First-principles data

## monoclinic Pd4SnPbGe2 (space group Pm, No. 6), 1:1 superlattice
r²SCAN results
near-Fermi-level density of states (DOS, window half-width ≈ 0.4 eV): 0.281 states/eV per atom

## A15 triniobium aluminide
LAK results
near-Fermi-level density of states (DOS, window half-width ≈ 0.4 eV): 1.157 states/eV per atom

## orthorhombic NbVO4 (space group Pmn21, No. 31), 2:2 superlattice
PBE results
near-Fermi-level density of states (DOS, window half-width ≈ 0.4 eV): 0.451 states/eV per atom
spin polarization around the Fermi energy: 65.23 %
highest spin moment of any atom: 1.410 μB

## diamond-cubic germanium
LDA+SOC results
near-Fermi-level density of states (DOS, window half-width ≈ 0.4 eV): 0.047 states/eV per atom

## orthorhombic PdCoSi2 (space group Pmmn, No. 59)
optB88-vdW results
near-Fermi-level density of states (DOS, window half-width ≈ 0.4 eV): 0.452 states/eV per atom
spin polarization around the Fermi energy: -29.90 %
highest spin moment of any atom: 0.329 μB

## trigonal MnCo2Ni (space group P3m1, No. 156)
PBEsol results
near-Fermi-level density of states (DOS, window half-width ≈ 0.4 eV): 1.364 states/eV per atom
spin polarization around the Fermi energy: -12.42 %
highest spin moment of any atom: 1.556 μB

## Pt3Sb (space group I4/mmm)
LDA (VWN) results
near-Fermi-level density of states (DOS, window half-width ≈ 0.4 eV): 0.347 states/eV per atom

## monoclinic Ta2MoWCN (space group P2/m, No. 10), 2:2 superlattice
r²SCAN results
near-Fermi-level density of states (DOS, window half-width ≈ 0.4 eV): 0.445 states/eV per atom

## rhombohedral Bi2FeRuO6 (space group R3, No. 146), 1:1 superlattice
r²SCAN results
remark: doubtful: the average over energy may be far from the value at the Fermi level itself, and can even change the other way
near-Fermi-level density of states (DOS, window half-width ≈ 0.4 eV): 0.489 states/eV per atom

## HfTiTa2N4 (space group Pmm2), 1 + 1 superlattice
r²SCAN results
near-Fermi-level density of states (DOS, window half-width ≈ 0.4 eV): 0.402 states/eV per atom

## orthorhombic SnPbSi4Ge6 (space group Pmm2, No. 25), 1:1 superlattice
PBEsol results
near-Fermi-level density of states (DOS, window half-width ≈ 0.4 eV): 0.071 states/eV per atom

## trigonal YAl2SiGe (space group P3m1, No. 156), 3:3 superlattice
PBEsol results
near-Fermi-level density of states (DOS, window half-width ≈ 0.4 eV): 0.295 states/eV per atom

## tetragonal CaLa (space group P4/nmm, No. 129), 2:2 superlattice
PBE+D3 results
near-Fermi-level density of states (DOS, window half-width ≈ 0.4 eV): 1.351 states/eV per atom

## hexagonal TaNb5N6 (space group P-62m, No. 189)
r²SCAN results
near-Fermi-level density of states (DOS, window half-width ≈ 0.4 eV): 0.174 states/eV per atom

## InB2P2As (space group I-4m2)
PBEsol results
near-Fermi-level density of states (DOS, window half-width ≈ 0.4 eV): 0.076 states/eV per atom

## orthorhombic HfCoNi (space group Imma, No. 74), 1:1 superlattice
r²SCAN results
near-Fermi-level density of states (DOS, window half-width ≈ 0.4 eV): 0.874 states/eV per atom
spin polarization around the Fermi energy: -34.59 %
highest spin moment of any atom: 1.200 μB